DFT results

compound  symmetry  functional  remark  result
ZrCu$_2$Te$_3$  C2/m, monoclinic  r²SCAN+rVV10  only rough, in a semimetal  second-largest principal plasma energy ħω_p as a fraction of the largest 0.40
Bi$_3$Y$_4$Te  R-3m, rhombohedral  DFT-r2SCAN  -  second-largest principal plasma energy ħω_p as a fraction of the largest 1; flat-surface absorptance averaged over the solar spectrum 61 %; T$_{vis}$ (daylight, 200 nm thick film) 0.00 %; Q$_{LSP}$ (−ε′/ε″) at 555 nm 0.00; spectral reflectance at 555 nm 40 %; polarization-dependent reflectance difference (555 nm) 1 points
Cu$_3$AsSe$_2$S$_2$  C2, monoclinic  DFT-r2SCAN  only rough, in a semimetal  second-largest principal plasma energy ħω_p as a fraction of the largest 0.98
NbZr$_3$C$_4$  R-3m, rhombohedral  DFT-r2SCAN  -  second-largest principal plasma energy ħω_p as a fraction of the largest 1; flat-surface absorptance averaged over the solar spectrum 53 %; T$_{vis}$ (daylight, 10 nm thick film) 32 %; Q$_{LSP}$ (−ε′/ε″) at 633 nm 0.00; spectral reflectance at 633 nm 41 %; polarization-dependent reflectance difference (633 nm) 2 points
PrSbTe  P4/nmm, tetragonal  DFT-r2SCAN  -  second-largest principal plasma energy ħω_p as a fraction of the largest 1; flat-surface absorptance averaged over the solar spectrum 52 %; T$_{vis}$ (daylight, 10 nm thick film) 54 %; Q$_{LSP}$ (−ε′/ε″) at 633 nm 0.00; spectral reflectance at 633 nm 32 %; polarization-dependent reflectance difference (633 nm) 2 points
Sn$_3$MgCa$_4$  I4/mcm, tetragonal  DFT-r2SCAN  -  second-largest principal plasma energy ħω_p as a fraction of the largest 0.54; flat-surface absorptance averaged over the solar spectrum 54 %; T$_{vis}$ (daylight, 10 nm thick film) 23 %; Q$_{LSP}$ (−ε′/ε″) at 633 nm 0.00; spectral reflectance at 633 nm 46 %; polarization-dependent reflectance difference (633 nm) 0 points
Pd$_5$B  C2/m, monoclinic  DFT-r2SCAN  -  second-largest principal plasma energy ħω_p as a fraction of the largest 0.94; flat-surface absorptance averaged over the solar spectrum 35 %; T$_{vis}$ (daylight, 10 nm thick film) 27 %; Q$_{LSP}$ (−ε′/ε″) at 633 nm 0.445; spectral reflectance at 633 nm 63 %; polarization-dependent reflectance difference (633 nm) 0 points
V2Mn3Ga  Cmmm  DFT-r2SCAN  -  second-largest principal plasma energy ħω_p as a fraction of the largest 0.98; flat-surface absorptance averaged over the solar spectrum 48 %; T$_{vis}$ (daylight, 10 nm thick film) 21 %; Q$_{LSP}$ (−ε′/ε″) at 633 nm 0.00; spectral reflectance at 633 nm 50 %; polarization-dependent reflectance difference (633 nm) 2 points
La$_3$SCl$_3$  I4$_1$32, cubic  DFT-r2SCAN  -  second-largest principal plasma energy ħω_p as a fraction of the largest 1; flat-surface absorptance averaged over the solar spectrum 49 %; T$_{vis}$ (daylight, 10 nm thick film) 66 %; Q$_{LSP}$ (−ε′/ε″) at 633 nm 0.74; spectral reflectance at 633 nm 52 %; polarization-dependent reflectance difference (633 nm) 0 points
PdGeTe$_4$  P2/m, monoclinic  r²SCAN+rVV10  -  second-largest principal plasma energy ħω_p as a fraction of the largest 0.89; flat-surface absorptance averaged over the solar spectrum 22 %; T$_{vis}$ (daylight, 200 nm thick film) 0.00 %; Q$_{LSP}$ (−ε′/ε″) at 555 nm 1.67; spectral reflectance at 555 nm 81 %; polarization-dependent reflectance difference (555 nm) 3 points
Pd$_{13}$Ge$_2$  C2/m, monoclinic  DFT-r2SCAN  -  second-largest principal plasma energy ħω_p as a fraction of the largest 0.96; flat-surface absorptance averaged over the solar spectrum 31 %; T$_{vis}$ (daylight, 10 nm thick film) 23 %; Q$_{LSP}$ (−ε′/ε″) at 532 nm 0.53; spectral reflectance at 532 nm 63 %; polarization-dependent reflectance difference (532 nm) 2 points
Bi$_3$Ga$_4$As  P-43m, cubic  r²SCAN+rVV10  only rough, in a semimetal  second-largest principal plasma energy ħω_p as a fraction of the largest 1
FeSiB  Cmcm, orthorhombic  DFT-r2SCAN  -  second-largest principal plasma energy ħω_p as a fraction of the largest 0.96; flat-surface absorptance averaged over the solar spectrum 46 %; T$_{vis}$ (daylight, 10 nm thick film) 29 %; Q$_{LSP}$ (−ε′/ε″) at 633 nm 0.00; spectral reflectance at 633 nm 45 %; polarization-dependent reflectance difference (633 nm) 5 points
TaHf$_3$N$_2$  Cmcm, orthorhombic  DFT-r2SCAN  -  second-largest principal plasma energy ħω_p as a fraction of the largest 0.58; flat-surface absorptance averaged over the solar spectrum 48 %; T$_{vis}$ (daylight, 10 nm thick film) 33 %; Q$_{LSP}$ (−ε′/ε″) at 633 nm 0.00; spectral reflectance at 633 nm 44 %; polarization-dependent reflectance difference (633 nm) 5 points
Mo$_5$As$_4$  I4/m, tetragonal  DFT-r2SCAN  -  second-largest principal plasma energy ħω_p as a fraction of the largest 0.51; flat-surface absorptance averaged over the solar spectrum 47 %; T$_{vis}$ (daylight, 200 nm thick film) 0.00 %; Q$_{LSP}$ (−ε′/ε″) at 555 nm 0.00; spectral reflectance at 555 nm 48 %; polarization-dependent reflectance difference (555 nm) 3 points
Sn$_2$HgAs$_2$  R-3m, rhombohedral  r²SCAN+rVV10  -  second-largest principal plasma energy ħω_p as a fraction of the largest 1; flat-surface absorptance averaged over the solar spectrum 41 %; T$_{vis}$ (daylight, 10 nm thick film) 12 %; Q$_{LSP}$ (−ε′/ε″) at 633 nm 0.00; spectral reflectance at 633 nm 50 %; polarization-dependent reflectance difference (633 nm) 1 points
Ni$_3$Fe$_2$  C2/m, monoclinic  DFT-r2SCAN  -  second-largest principal plasma energy ħω_p as a fraction of the largest 1; flat-surface absorptance averaged over the solar spectrum 33 %; T$_{vis}$ (daylight, 200 nm thick film) 0.00 %; Q$_{LSP}$ (−ε′/ε″) at 555 nm 0.37; spectral reflectance at 555 nm 64 %; polarization-dependent reflectance difference (555 nm) 5 points
Zr$_2$Hf$_2$N$_3$  C2/m, monoclinic  DFT-r2SCAN  -  second-largest principal plasma energy ħω_p as a fraction of the largest 0.85; flat-surface absorptance averaged over the solar spectrum 40 %; T$_{vis}$ (daylight, 10 nm thick film) 23 %; Q$_{LSP}$ (−ε′/ε″) at 633 nm 0.15; spectral reflectance at 633 nm 60 %; polarization-dependent reflectance difference (633 nm) 4 points
Al$_2$Nb$_3$TiC$_2$  P3m1, trigonal  DFT-r2SCAN  -  second-largest principal plasma energy ħω_p as a fraction of the largest 1; flat-surface absorptance averaged over the solar spectrum 48 %; T$_{vis}$ (daylight, 200 nm thick film) 0.00 %; Q$_{LSP}$ (−ε′/ε″) at 555 nm 0.00; spectral reflectance at 555 nm 43 %; polarization-dependent reflectance difference (555 nm) 3 points
Bi$_8$Zn$_3$La$_4$  I-42m, tetragonal  DFT-r2SCAN  -  second-largest principal plasma energy ħω_p as a fraction of the largest 1; flat-surface absorptance averaged over the solar spectrum 46 %; T$_{vis}$ (daylight, 10 nm thick film) 21 %; Q$_{LSP}$ (−ε′/ε″) at 633 nm 0.00; spectral reflectance at 633 nm 51 %; polarization-dependent reflectance difference (633 nm) 3 points
413 MAX phase Ti$_4$AlN$_3$  -  r²SCAN+rVV10  -  second-largest principal plasma energy ħω_p as a fraction of the largest 0.96; flat-surface absorptance averaged over the solar spectrum 39 %; T$_{vis}$ (daylight, 10 nm thick film) 22 %; Q$_{LSP}$ (−ε′/ε″) at 633 nm 0.33; spectral reflectance at 633 nm 66 %; polarization-dependent reflectance difference (633 nm) 10 points
AlGa$_3$La$_3$  Imm2, orthorhombic  r²SCAN+rVV10  -  second-largest principal plasma energy ħω_p as a fraction of the largest 0.62; flat-surface absorptance averaged over the solar spectrum 48 %; T$_{vis}$ (daylight, 10 nm thick film) 23 %; Q$_{LSP}$ (−ε′/ε″) at 633 nm 0.00; spectral reflectance at 633 nm 50 %; polarization-dependent reflectance difference (633 nm) 3 points
Al$_2$Co$_3$B$_2$  Cmmm, orthorhombic  DFT-r2SCAN  -  second-largest principal plasma energy ħω_p as a fraction of the largest 0.95; flat-surface absorptance averaged over the solar spectrum 52 %; T$_{vis}$ (daylight, 10 nm thick film) 33 %; Q$_{LSP}$ (−ε′/ε″) at 532 nm 0.00; spectral reflectance at 532 nm 41 %; polarization-dependent reflectance difference (532 nm) 7 points
GaNb$_3$C$_2$  P6$_3$/mmc, hexagonal  DFT-r2SCAN  -  second-largest principal plasma energy ħω_p as a fraction of the largest 1; flat-surface absorptance averaged over the solar spectrum 42 %; T$_{vis}$ (daylight, 200 nm thick film) 0.00 %; Q$_{LSP}$ (−ε′/ε″) at 555 nm 0.08; spectral reflectance at 555 nm 61 %; polarization-dependent reflectance difference (555 nm) 5 points